Calculated properties

formula & method & nearest surface Mo distance from adsorbate N [Å] & nearest surface Mo distance from adsorbate B [Å] & maximum N–B bond distance in the adsorbate [Å] \\
\hline
NBN* on Mo(110) & rev-vdW-DF2 & 2.07 & 2.25 & 1.44 \\